## Sb2Te3, recoiling Te atom, tetradymite structure, bonded to 3 Sb, 140-atom cell at 0 K, at r2SCAN+rVV10's lattice, kicked about 3° off [10-10], 64° from pointing at a bonded neighbour, on a line that passes 1.8 Å from the Sb atom 4.9 Å ahead, one trajectory after a recoil of 8.29 eV
r2SCAN molecular dynamics results
PKA displacement magnitude Δr(t = 8.04 fs): 0.28 Å
PKA displacement magnitude Δr(t = 11.25 fs): 0.40 Å
PKA displacement magnitude Δr(t = 17.72 fs): 0.62 Å
PKA displacement magnitude Δr(t = 24.34 fs): 0.84 Å
PKA displacement magnitude Δr(t = 34.59 fs): 1.18 Å
PKA displacement magnitude Δr(t = 52.88 fs): 1.73 Å